{"formula": "NiTi2S4", "sg": "P2/m", "case": "(001) surface, slab: large", "xc": "r²SCAN", "adsorption energy of H by r2SCAN [eV]": -0.12, "adsorption energy of OH by r2SCAN [eV]": -0.77, "adsorption energy of H less that of OH by r2SCAN [eV]": 0.65}
{"formula": "LuZnBe(PO4)F4", "sg": "Cm", "xc": "r²SCAN", "density [g/cm³]": 4.77, "energy above competing phases [meV/atom]": 83, "cohesive energy [eV/atom]": 5.41}
{"formula": "trigonal SiSbH", "sg": "P-3m1, trigonal", "xc": "r²SCAN+D4", "magnetic moment [μB per atom]": 0.0}
{"formula": "(110)-oriented tetragonal CrAlZnO4 surface", "sg": "P4122, tetragonal", "xc": "r²SCAN", "surface energy [J/m²]": 1.7}
{"formula": "MgZn2O3", "sg": "P63mc", "xc": "HSE", "magnetic moment [μB per atom]": 0.0}
{"formula": "monoclinic RuGdO4", "sg": "C2/c, monoclinic", "xc": "HSE", "calculated least direct gap [eV]": 2.27}
{"formula": "V13S25", "sg": "P-3", "xc": "r²SCAN", "remark": "the magnetic order is undecided", "magnetic moment [μB per atom]": 0.4}
{"formula": "orthorhombic ZnYCsTe3", "sg": "Cmcm, orthorhombic", "xc": "HSE", "calculated band gap [eV]": 2.1}
{"formula": "hexagonal BTe", "sg": "P63/mmc, hexagonal", "case": "H interstitial", "xc": "the study of a defect (r²SCAN+rVV10, against HSE06's band edges)", "defect's formation energy in mid-gap, under the growth that favours it [eV]": 1.81}
{"formula": "(101)-oriented orthorhombic Mo2VSi6 surface", "sg": "Immm, orthorhombic", "xc": "r²SCAN", "work function [eV]": 4.5}
{"formula": "orthorhombic AlInO3", "sg": "Pnma, orthorhombic", "xc": "HSE06 with spin-orbit coupling where it matters, over all directions", "electron effective mass [electron masses]": 0.35}
{"formula": "triclinic AgNaP6O16", "sg": "P1, triclinic", "xc": "DD-RSH-CAM with spin-orbit coupling", "calculated band gap [eV]": 7.8}
{"formula": "natroxalate (sodium oxalate)", "xc": "r²SCAN+rVV10", "shear modulus [GPa]": 20, "Young's modulus [GPa]": 53}
{"formula": "Pd8Zr33N30", "sg": "P-1", "xc": "r²SCAN", "magnetic moment [μB per atom]": 0.0}
{"formula": "(01-15)-oriented rhombohedral Pb2BF7 surface", "sg": "R-3m, rhombohedral", "xc": "r²SCAN+rVV10", "remark": "perhaps lowered by a distortion", "surface energy [J/m²]": 0.2}
{"formula": "tetragonal Au2Cu", "sg": "I4/mmm, tetragonal", "xc": "r²SCAN", "bulk modulus [GPa]": 154}